When Zr6PdSe2 (P-62m) is calculated with DFT-HSE06, the lowest optical phonon at the zone centre (negative if imaginary) is 97.97 cm⁻¹.
When CTe2 (No. 136) (P = 0.5 GPa) is calculated with r²SCAN+D3(BJ), the volume is 34.4 Å³/atom.
We ran PET-OMat-S (machine-learned potential) on CuSn2Sb3 (No. 8) (ε_biax = -0.5% in the (001) plane) and found that its volume is 32.4 Å³/atom.
When Ba3Ti2O7 (No. 44) is calculated with DFT-PBEsol (remark: doubtful: two programs disagree under PBEsol), the electron effective mass is 0.78 m_e.
When MoRhCo (P21/m) is calculated with HSEsol, the calculated band gap is 0.00 eV.
We ran DFT (LDA) on BaAgAlF6 (No. 149) (P = 6 GPa) (remark: doubtful) and found that its hole mass (harmonic mean over directions) is 6.261 m_e.
We ran rVV10 on CSe2 (Pa-3) (at 1 GPa) and found that its electron effective mass is 1.50 m_e.
We ran r²SCAN+rVV10 on Sn2ZnCdTe4 (P3m1) and found that its calculated smallest direct gap is 0.402 eV.
When InSnSb (No. 186) is calculated with TM, the density of states within about 0.2 eV of the Fermi level is 0.387 states/eV per atom.
When Ti4SnS10 (No. 12) is calculated with HSE06+D3, the lattice constant a is 13.17 Å, the lattice constant b is 3.446 Å, the lattice constant c is 13.47 Å, the density is 3.428 g/cm³, the mean distance to the nearest neighbour is 2.401 Å and the β of the conventional cell is 90.01 °.
When C6H4ClNO (No. 4) (P = 1 GPa) is calculated with r²SCAN+D4, the electron effective mass is 5.30 m_e.
When Mg3CuO4 (Cmmm) is calculated with AM05, the density of states within about 0.2 eV of the Fermi level is 0.227 states/eV per atom, the spin polarisation near the Fermi level is -96.10 % and the largest spin moment on one atom is 0.582 μB.
We ran DFT-r2SCAN on BaRhIrSn2 (I-4m2) (-1.2% biaxial strain in the (100) plane) and found that its lattice constant c is 11.88 Å, its density is 9.330 g/cm³, its mean distance to the nearest neighbour is 2.795 Å, its shortest distance from Ir to its first shell of neighbours is 2.603 Å, its longest distance from Ir to its first shell of neighbours is 2.619 Å and its strain normal to the (100) plane is 0.930 %.
We ran r²SCAN+rVV10 on V2MoTe6 (No. 187) (remark: doubtful: the gap is so narrow that the bands may be crossed or inverted) and found that its calculated band gap is 0.12 eV.
When FePtB2 (No. 38) is calculated with DFT-PBEsol, the density is 12.25 g/cm³, the mean distance to the nearest neighbour is 2.016 Å, the lattice constant a is 3.162 Å, the lattice constant b is 3.114 Å, the lattice constant c is 7.507 Å and the mean distance from the Pt site to its 7 nearest neighbours is 2.265 Å.
When Li3AuS2 (R32) is calculated with DFT-PBEsol, the lowest optical phonon at the zone centre (negative if imaginary) is -101.5 cm⁻¹, the mean electronic relative permittivity is 4.170, the long-wavelength refractive index (mean over directions) is 2.042 and the birefringence (extraordinary less ordinary index) is 0.366.
We ran DFT (LDA) on Ba2GeS3 (No. 15) (remark: doubtful) and found that its hole mass (harmonic mean over directions) is 1.288 m_e.
When Mo3GaC2 (No. 194) (using the Cr3GaC2 cell parameters) is calculated with HISS, the calculated band gap is 0.00 eV.
When CsNa2Cl3 (No. 164) is calculated with DFT-PBEsol, the bulk modulus is 21 GPa.
We ran r²SCANh on C16H12S2 (No. 4) and found that its calculated band gap is 3.50 eV.
We ran DFT (LDA) on Mn2B (No. 140) (uniaxial strain ∥ [100]: +3%) and found that its calculated band gap is 0.00 eV. Experiment gives unstrained Mn2B (phase not stated) a band gap of 0 eV (a metal, no gap).
When CsAg2AuS2 (No. 15) (using the RbAg2AuS2 cell parameters) is calculated with r²SCANh, the calculated band gap is 2.53 eV.
We ran DFT-PBEsol on AuAgSn4 (No. 123) and found that its density of states within about 0.4 eV of the Fermi level is 0.500 states/eV per atom and its energy relative to the Imma structure is 3.21 meV/atom.
We ran rVV10 on beta-acetonitrile (C2H3N) (No. 36) (P = 6 GPa) and found that its electron effective mass is 0.90 m_e.